Computed values

Calculations on a Cl atom (bonded to Ir of the surface) of reacted WCl6 (split into Cl5W (on Ir and O) and Cl (on Ir)) on Ir(111), with a quarter layer of O in fcc hollows (2×2) (coverage 0.98 per nm²) with r2SCAN+rVV10 (remark: other products may be lower) yield a length of the Cl-Ir bond to the substrate of 2.30 Å and a height h above the top non-H atom of the adsorbate-free slab of 1.1 Å.